DFT results

ZnCdHf (P4/nmm, #129) by hybrid DFT (HSE06) -> DOS near E_F (about ±0.2 eV) 0.399 states/eV per atom